Computed values

## TiRhCoAl (space group P4mm), (110) surface, 8.5 Å film
RPBE results
work function: 4.31 eV